Computed values

1. ordered MoGe0.5Si1.5 (0 1 0) [Amm2], 4.6 Å film: PW91 theoretical band gap 0.00 eV
2. ordered Ge0.5Si0.5O2 (1 0 0) [Cmmm], 9.1 Å film: HSE06@PBE theoretical band gap 4.47 eV